1. interstitial C close to the interfaces between SiO2 and both polar basal faces of 4H-SiC (model 3), depth 1.5 Å in 4H-SiC, interface 1, (0001) Si-face 4H-SiC against SiO2, 2 C + 1 Si coordinated (charge +2), 1 C + 3 Si coordinated (charge -2): HSE (remark: one site in one model; the defect moves or rebonds away from this site; its depth differs with its charge; this method missed its lab check) isotropic C-13 hyperfine coupling of the atom with the most spin (charge state +1) 242.6 MHz
2. wurtzite AlN (space group P63mc), Sc on Al's site next to a vacancy of Al, charge -1, spin 1, about Cs symmetry, nucleus: Sc with 5 N at 1.96 to 2.73 Å, part of the defect, 4.32 Å from the atom with the most spin: DD-PBE0 on HSE06 geometries (remark: not checked against measurements) quadrupole coupling eQVzz/h of ⁴⁵Sc -29.0 MHz
3. an O vacancy near the interface of amorphous HfO2 on amorphous In2O3, 1.0 Å into the amorphous HfO2 from interface 1, at a site bonded to 3 Hf + 1 In: HISS (remark: one site in one model; shallow levels aren't counted; a lower structure may be missing) stable charge across the gap of amorphous In2O3 2 e
4. aqueous oxidation of the Si-H bond of Si(OH)-H on an edge of a ten-atom cage cut from silicon and capped with H, as on a (100) face (a cluster model of silicon) by H2O2 with F⁻, 3 extra explicit H2O, preassociated etchant at 1 mol/L, multistep oxidation: LC-ωPBE-D3(BJ)/SMD//B3LYP-D4 (remark: this method missed its lab check; the change with temperature is unreliable) log10 of the Eyring rate per bond in s⁻¹ (80 °C, 1 mol/L of preassociated etchant) -5.6
5. hydroxylated (001) face of anatase-phase TiO2 bearing 4.7 terminal OH groups per square nanometer, surface Ti atom (bonded to 5 O, and to F of the adsorbate; 1.6 Å below the adsorbate-free surface's top heavy atom; one of 3 alike) beside intact adsorbed HfF4, coverage 0.78 × 10¹⁴ cm⁻²: r²SCAN on r²SCAN+rVV10 geometries (remark: the real surface's full reconstruction is left out) Bader charge of Ti (ground state) 2.34 e, Bader charge of Ti (with the core hole, counting its charge) 2.13 e, range of the initial-state Ti 2p3/2 shifts over the like atoms (highest less lowest) 0.25 eV
6. aqueous Si-O scission with F⁻ as the etching species (Si(OH)2F-OSi(OH)3 cluster for SiO2), 2 additional explicit water molecules, 1 M etchant, associative mechanism: ωB97M-V/SMD//B3LYP-D4 (remark: this method missed its lab check; the change with temperature is unreliable) Gibbs energy barrier at 80 °C (largest rise from the reactants or any minimum reached first) 62.5 kJ/mol, log10 of the Eyring rate per bond in s⁻¹ (80 °C, 1 mol/L of etchant) 3.6
7. elementary step Rh(CH2CHCH2)(CO)2* + O* → Rh(CH2CHCH)(CO)2* + OH* on Rh(100): rev-vdW-DF2 (remark: this method puts whole depositions too far uphill) reaction energy (each species adsorbed separately) -0.26 eV
8. interstitial H near the SiO2/GaN(1-100) interface, 3.3 Å into the amorphous SiO2 from interface 1, bonded to 1 O at charge +1, bonded to 1 Si at charge -1, Fermi level at the VBM of GaN, against H2 molecules: HSE (remark: one site in one model; not checked against measurements) formation energy (charge 0) 2.42 eV, formation energy (charge -1) 4.02 eV